First-principles data

Q: What does perturbation theory (r2SCAN) give for Ba1 Mg1 P2 Sr1 in Cmc21?
A: The ε∞ (AMSET input) is 7.4.

Q: What does perturbation theory (r2SCAN) give for Ba1 Cu1 La1 Te3 in Pnma?
A: The ε∞ (AMSET input) is 7.8.

Q: What does perturbation theory (r2SCAN) give for Ba4 Bi2 O1 in I4mm?
A: The ε∞ (AMSET input) is 8.8.

Task: estimate the perturbation theory (r2SCAN) result for Zn5In2Te8 in I-4m2.
Answer: ε∞ (AMSET input) 8.4

Task: estimate the perturbation theory (r2SCAN) result for chalcopyrite silver aluminum telluride (temperature: 600, bands: hse06, carriers: electrons, doping: 19).
Answer: ε∞ (AMSET input) 7.6

Task: estimate the perturbation theory (r2SCAN) result for Cd2 Hg1 S3 in Cc (temperature: 300, bands: hse06, carriers: electrons, doping: 18).
Answer: ε∞ (AMSET input) 6.6

Task: estimate the perturbation theory (r2SCAN) result for Ag2InAlTe4 in I-4.
Answer: ε∞ (AMSET input) 8.5

Task: estimate the perturbation theory (r2SCAN) result for Rb2Te2 in P-62m.
Answer: ε∞ (AMSET input) 4.0

Task: estimate the perturbation theory (r2SCAN) result for Ag1 La3 S7 Sn1 in P63.
Answer: ε∞ (AMSET input) 6.9

Q: What does perturbation theory (r2SCAN) give for cotunnite-type barium hydride?
A: The ε∞ (AMSET input) is 3.9.

Task: estimate the perturbation theory (r2SCAN) result for La2 Pb1 Te4 in I-42d.
Answer: ε∞ (AMSET input) 12.5

Task: estimate the perturbation theory (r2SCAN) result for antiperovskite Ca3SbN.
Answer: ε∞ (AMSET input) 8.7

Task: estimate the perturbation theory (r2SCAN) result for Cu2MgGeTe4 in I-42m.
Answer: ε∞ (AMSET input) 12.6

Q: What does perturbation theory (r2SCAN) give for K2Pd3Se4 in Fddd?
A: The ε∞ (AMSET input) is 7.8.

Task: estimate the perturbation theory (r2SCAN) result for Ag2 Cd1 Ge1 Se4 in I-4 (temperature: 600, bands: hse06, carriers: electrons, doping: 19).
Answer: ε∞ (AMSET input) 8.5

Task: estimate the perturbation theory (r2SCAN) result for ordered Cd0.5Zn0.5Te0.25S0.75 in C2.
Answer: ε∞ (AMSET input) 6.1

Task: estimate the perturbation theory (r2SCAN) result for ordered Mg0.5Cd0.5SnP2 in I-4.
Answer: ε∞ (AMSET input) 9.2

Task: estimate the perturbation theory (r2SCAN) result for tetragonal thallium indium ditelluride in I4/mcm.
Answer: ε∞ (AMSET input) 11.2

Task: estimate the perturbation theory (r2SCAN) result for ordered Mg0.25Hg0.75S in P-43m.
Answer: ε∞ (AMSET input) 7.2

Task: estimate the perturbation theory (r2SCAN) result for Bi1 Ga1 O3 in Pcca.
Answer: ε∞ (AMSET input) 4.8

Q: What does perturbation theory (r2SCAN) give for CuPt-ordered GaAs0.5P0.5?
A: The ε∞ (AMSET input) is 10.3.

Q: What does perturbation theory (r2SCAN) give for Li1 O6 Sb1 Te1 in P-31c?
A: The ε∞ (AMSET input) is 3.4.

Task: estimate the perturbation theory (r2SCAN) result for zinc-blende beryllium polonide (temperature: 600, bands: hse06, carriers: holes, doping: 19).
Answer: ε∞ (AMSET input) 8.4

Q: What does perturbation theory (r2SCAN) give for ternary skutterudite Rh2Ge3S3?
A: The ε∞ (AMSET input) is 13.7.